| formula | symmetry | functional | result |
|---|---|---|---|
| RuZnLaBaO₆ | P1, #1 | r2SCAN meta-GGA | quadrupole coupling size (La) 48.1 MHz; highest NQR line (La) 10.3 MHz; field gradient Vzz (Zn) 0.74 ×10²¹ V/m²; field gradient's asymmetry (Zn) 0.40; quadrupole coupling size (Zn) 2.20 MHz; highest NQR line (Zn) 0.640 MHz |
| Bi₂GdO₄I | P4/mmm, #123 | r2SCAN meta-GGA | quadrupole coupling size (Bi) 197 MHz; highest NQR line (Bi) 32.8 MHz; field gradient Vzz (O) 6.86 ×10²¹ V/m²; field gradient's asymmetry (O) 0.81; quadrupole coupling size (O) 4.25 MHz; highest NQR line (O) 1.16 MHz |